Simulation summary

amorphous gallium-zinc oxide (1:2 Ga:Zn), H atom (neighbours Zn at 1.65 Å (which has 3 O), Zn at 1.66 Å (3 O); nearest O at 2.86 and 2.92 Å) at an O vacancy holding one H (charge +1; as H on metal; the missing O was bonded to 1 Ga and 3 Zn; nearest metals Zn at 1.8 Å, Zn at 1.9 Å, Zn at 2.8 Å, Ga at 3.0 Å and Zn at 3.2 Å); LAK on r2SCAN geometries (remark: such values missed their lab check, which had only other elements; a learned potential made the glass; includes a lasting rearrangement of the glass; the sign means little, as η is near 1); quadrupole coupling C_Q of ²H -0.048 MHz; field-gradient asymmetry η 0.91
amorphous In-Ga-Zn oxide (In:Ga:Zn = 3:1:2), H atom (of a hydroxyl; nearest O at 0.972 and 1.93 Å; its O has Zn at 2.09 Å (which has 5 O), In at 2.21 Å (6 O), In at 2.39 Å (6 O)) at interstitial H (charge -1; as a hydroxyl; nearest metals In at 2.5 Å, In at 2.6 Å, Zn at 2.6 Å, Zn at 2.7 Å and Zn at 2.7 Å); r²SCAN (remark: such values missed their lab check, which had only other elements; a learned potential made the glass; metals trap two of the electrons, and in HSE06 such forms are almost never as stable as charge +1; includes a lasting rearrangement of the glass); quadrupole coupling C_Q of ²H 0.275 MHz; field-gradient asymmetry η 0.06
amorphous phase of In-Ga-Zn-O with 1:1:2 cation stoichiometry, H atom (neighbours Ga at 1.66 Å (which has 4 O), In at 1.87 Å (5 O); nearest O at 2.34 and 2.43 Å) at interstitial H (charge -1; as H on metal; nearest metals Ga at 1.7 Å, In at 1.9 Å, Zn at 2.8 Å, Zn at 2.9 Å and Zn at 3.2 Å); r²SCAN (remark: such values missed their lab check, which had only other elements; a learned potential made the glass; usually not the lowest form at this charge); quadrupole coupling C_Q of ²H 0.091 MHz; field-gradient asymmetry η 0.05
amorphous phase of In-Ga-Zn-O with 2:3:1 cation stoichiometry, H atom (neighbours Ga at 1.87 Å (which has 4 O), In at 1.95 Å (5 O); nearest O at 2.40 and 2.56 Å) at interstitial H (charge -1; as H on metal; nearest metals Ga at 1.9 Å, In at 1.9 Å, Ga at 3.0 Å, Ga at 3.2 Å and Ga at 3.3 Å); r²SCAN (remark: such values missed their lab check, which had only other elements; a learned potential made the glass; usually not the lowest form at this charge; the sign means little, as η is near 1); quadrupole coupling C_Q of ²H 0.028 MHz; field-gradient asymmetry η 1
amorphous indium-zinc oxide (1:5 In:Zn), H atom (neighbours Zn at 1.64 Å (which has 3 O), Zn at 1.81 Å (3 O); nearest O at 2.67 and 2.72 Å) at an O vacancy holding one H (charge -1; as H on metal; the missing O was bonded to 2 In and 2 Zn; nearest metals Zn at 1.8 Å, Zn at 2.0 Å, In at 2.3 Å, In at 2.7 Å and Zn at 3.4 Å); LAK on r2SCAN geometries (remark: such values missed their lab check, which had only other elements; a learned potential made the glass; it may ionize in a larger cell; metals trap two of the electrons, and in HSE06 such forms are almost never as stable as charge +1); quadrupole coupling C_Q of ²H 0.062 MHz; field-gradient asymmetry η 0.30
amorphous In-Ga-Zn oxide (In:Ga:Zn = 1:3:6), H atom (neighbours Ga at 1.69 Å (which has 3 O), Ga at 1.70 Å (3 O); nearest O at 2.70 and 2.78 Å) at an O vacancy holding two H (charge +2; as one H on metal and a hydroxyl; the missing O was bonded to 2 Ga and 1 Zn; nearest metals Ga at 1.8 Å, Ga at 1.9 Å, Zn at 2.6 Å, Zn at 3.2 Å and Ga at 3.4 Å); HSE06 on r2SCAN geometries (remark: such values missed their lab check, which had only other elements; a learned potential made the glass); quadrupole coupling C_Q of ²H 0.078 MHz; field-gradient asymmetry η 0.34
amorphous indium-gallium oxide (1:5 In:Ga), H atom (of a hydroxyl; nearest O at 0.979 and 1.74 Å; its O has Ga at 1.93 Å (which has 4 O), In at 2.16 Å (6 O)) at interstitial H (charge -1; as a hydroxyl; nearest metals In at 2.5 Å, Ga at 2.6 Å, Ga at 2.6 Å, In at 3.0 Å and Ga at 3.2 Å); LAK on r2SCAN geometries (remark: such values missed their lab check, which had only other elements; a learned potential made the glass; metals trap two of the electrons, and in HSE06 such forms are almost never as stable as charge +1); quadrupole coupling C_Q of ²H 0.244 MHz; field-gradient asymmetry η 0.08
amorphous InGaZnO4 of low density (5.24 g/cm³), H atom (neighbours In at 1.75 Å (which has 4 O); nearest O at 2.51 and 2.61 Å) at an O vacancy holding one H (charge -1; as H on metal; the missing O was bonded to 1 In, 1 Ga and 1 Zn; nearest metals Ga at 1.5 Å, Zn at 1.7 Å, In at 2.3 Å, Zn at 3.0 Å and Zn at 3.3 Å); r²SCAN (remark: such values missed their lab check, which had only other elements; a learned potential made the glass; it may ionize in a larger cell; metals trap two of the electrons, and in HSE06 such forms are almost never as stable as charge +1); quadrupole coupling C_Q of ²H 0.056 MHz; field-gradient asymmetry η 0.12
amorphous phase of In-Ga-Zn-O with 2:1:1 cation stoichiometry, H atom (neighbours Ga at 1.63 Å (which has 3 O), In at 2.14 Å (5 O); nearest O at 2.59 and 2.60 Å) at an O vacancy holding one H (charge +1; as H on metal; the missing O was bonded to 1 In and 2 Ga; nearest metals Ga at 1.7 Å, Ga at 2.2 Å, In at 2.3 Å, In at 3.0 Å and Zn at 3.4 Å); HSE06 on r2SCAN geometries (remark: such values missed their lab check, which had only other elements; a learned potential made the glass); quadrupole coupling C_Q of ²H 0.075 MHz; field-gradient asymmetry η 0.17
amorphous phase of In-Ga-Zn-O with 1:3:2 cation stoichiometry, H atom (of a hydroxyl; nearest O at 0.970 and 2.24 Å; its O has Zn at 2.00 Å (which has 4 O), Ga at 2.14 Å (5 O), In at 2.46 Å (6 O)) at interstitial H (charge -1; as a hydroxyl; nearest metals Zn at 2.7 Å, Ga at 2.7 Å, Ga at 2.9 Å, In at 2.9 Å and Ga at 3.2 Å); HSE06 on r2SCAN geometries (remark: such values missed their lab check, which had only other elements; a learned potential made the glass; metals trap two of the electrons, and in HSE06 such forms are almost never as stable as charge +1); quadrupole coupling C_Q of ²H 0.287 MHz; field-gradient asymmetry η 0.02
amorphous indium-gallium oxide (1:2 In:Ga), H atom (of a hydroxyl; nearest O at 0.973 and 1.96 Å; its O has Ga at 1.90 Å (which has 3 O), Ga at 1.94 Å (5 O)) at interstitial H (charge -1; as a hydroxyl; nearest metals Ga at 2.5 Å, Ga at 2.6 Å, In at 2.8 Å, In at 3.0 Å and In at 3.1 Å); r²SCAN (remark: such values missed their lab check, which had only other elements; a learned potential made the glass; metals trap two of the electrons, and in HSE06 such forms are almost never as stable as charge +1; includes a lasting rearrangement of the glass); quadrupole coupling C_Q of ²H 0.263 MHz; field-gradient asymmetry η 0.10
amorphous Ga-Zn oxide (Ga:Zn = 1:1), H atom (neighbours Zn at 1.65 Å (which has 3 O), Zn at 1.70 Å (3 O); nearest O at 2.54 and 2.60 Å) at an O vacancy with one H 2.8 Å away (charge -1; as H on metal; the missing O was bonded to 2 Ga and 1 Zn; the metals nearest to the vacant site are Ga at 1.5 Å, Zn at 1.9 Å, Ga at 2.1 Å, Zn at 3.3 Å and Ga at 3.4 Å); LAK on r2SCAN geometries (remark: such values missed their lab check, which had only other elements; a learned potential made the glass; metals trap two of the electrons); quadrupole coupling C_Q of ²H 0.068 MHz; field-gradient asymmetry η 0.30